Formula & Symmetry & System & Method & Remark & Surface formation energy [J m⁻²] \\
\hline
Cs$_2$ZnSi(010) slab & Cmcm & 19.4 Å film & PET-MAD-S 1.6 (machine-learned potential) & - & 0.37 \\
V$_4$GeSiN$_2$(11$\bar{2}$0) slab & P$\bar{6}$m2 & 7.3 Å film & DFT-r2SCAN & - & 1.98 \\
HfFeGe(001) slab & I4/mmm & 13.1 Å film & BEEF-vdW & doubtful: it includes the strain energy of another functional's geometry & 1.77 \\
YAlC & Cmcm & (110) surface, 16.2 Å film & HISS & doubtful: it includes the strain energy of another functional's geometry & 2.36 \\
GaAlAsSb(11$\bar{2}$0) slab & R3m & 8.4 Å film & DFT-r2SCAN & - & 0.60 \\
Sc4ZrRh & C2/m & (110) surface, 6.3 Å film & BEEF-vdW & doubtful: it includes the strain energy of another functional's geometry & 1.50 \\
KNaHg$_2$Br$_6$(11$\bar{2}$0) slab & R$\bar{3}$ & 10.7 Å film & DFT (LDA) & doubtful: it includes the strain energy of another functional's geometry & 0.33 \\
ErCo2Ge2(100) & I4/mmm & 7.8 Å thick & DFT-PBEsol & - & 1.87 \\
Ir$_2$Pt(0001) slab & P$\bar{3}$m1 & 13.4 Å film & PET-OMAD-S (machine-learned potential) & - & 2.88 \\
Ta$_4$AlGe(100) slab & I422 & 12.5 Å film & PET-OMAD-S (machine-learned potential) & - & 2.74 \\
Sc$_4$STe$_5$(100) slab & C2/m & 8.4 Å film & HSE03 & doubtful: it includes the strain energy of another functional's geometry & 0.20 \\
Au$_4$In$_2$Sb(10$\bar{1}$1) slab & R$\bar{3}$m & 9.3 Å film & DFT (LDA) & doubtful: it includes the strain energy of another functional's geometry & 0.62 \\
Ta$_2$WMo(110) slab & P4mm & 9.0 Å film & EAM (force field) & - & 2.14 \\
Ni$_3$AgAl$_4$(11$\bar{2}$0) slab & R3m & 6.8 Å film & DFT-r2SCAN & doubtful & 1.25 \\
MgZn$_2$SSe$_2$(100) slab & I$\bar{4}$m2 & 9.9 Å film & HSE03 & doubtful: it includes the strain energy of another functional's geometry & 0.42 \\
LaYSc$_2$O$_6$(110) slab & Pmn2$_1$ & 9.3 Å film & DFT-HSE06 & - & 1.81 \\
ScZrS(100) slab & P4/nmm & 3.6 Å film & MACE-MPA-0 (machine-learned potential) & - & 1.12 \\
CdHg2Te3 & I-4m2 & (100) surface, 6.9 Å film & PET-OMAD-S (machine-learned potential) & - & 0.21 \\
BaAg$_5$Zn$_2$(010) slab & Immm & 7.6 Å film & DFT-r2SCAN & - & 0.79 \\
CaRu$_2$O$_6$(11$\bar{2}$0) slab & P$\bar{3}$1m & 5.2 Å film & MACE-MPA-0 (machine-learned potential) & - & 0.63 \\
FrLi2As & Pmmn & (010) surface, 7.0 Å film & DFT-PBEsol & - & 0.36 \\
VSnO2 & R-3m & (11-20) surface, 6.1 Å film & CHGNet 0.3.0 (machine-learned potential) & - & 0.58 \\
Cd3ZnSTe3 & R3m & (11-20) surface, 6.6 Å film & r²SCAN+D3(BJ)-ATM+SOC & doubtful: it includes the strain energy of another functional's geometry & 0.38 \\
C54 RuAl$_2$(010) slab & - & 12.0 Å film & DFT-HSE06 & doubtful: it includes the strain energy of another functional's geometry & 2.72 \\